monoclinic (P21/c) Hf0.5Zr0.5O2 with Al on 6.25% of the cation sites, Ti on 3.12% of the cation sites and compensating vacancies on 1.56% of the O sites, stress-free, one quasi-random Zr15Hf14Al2TiO63 cell | HSE06 (remark: not checked against measurements) | mean optical permittivity 4.33
4H-SiC (P6_3mc), Ca(Si) center, 4H polytype, charge -1, spin 1/2, on the quasi-cubic site of Si, about Cs symmetry, nucleus: Ca with 5 C at 2.23 to 2.95 Å, part of the defect, 2.23 Å from the atom with the most spin | HSE06 (remark: the isotropic part lacks core polarization) | principal ⁴³Ca hyperfine value (smallest in size) -0.92 MHz | principal ⁴³Ca hyperfine value (middle in size) -1.67 MHz | principal ⁴³Ca hyperfine value (largest in size) -28.0 MHz
NiAl3 (Pnma), cementite-type structure, axes c < a < b, in tension along [001], other stresses relaxed | r2SCAN | strain energy (at 1% tensile strain) 0.7 meV/atom | strain energy (at 2.5% tensile strain) 4.1 meV/atom | strain energy (at 5% tensile strain) 15.3 meV/atom | strain energy (at 7.5% tensile strain) 32.4 meV/atom | strain energy (at 10% tensile strain) 53.4 meV/atom | strain energy (at 12.5% tensile strain) 75.7 meV/atom
AlCl3* → AlCl2* + Cl* on Al-terminated RuAl(100) with 5.6 Cl nm⁻² preadsorbed, 1.07 nm² cell | r²SCAN+rVV10//rev-vdW-DF2 (remark: the same calculation in rev-vdW-DF2 missed its lab check on clean surfaces' barriers; the saddle has no imaginary mode on a rigid slab; the search may have missed a lower arrangement of the layer; any barrier to entering the layer is left out) | energy of the transition state relative to the gas-phase reactant -1.62 eV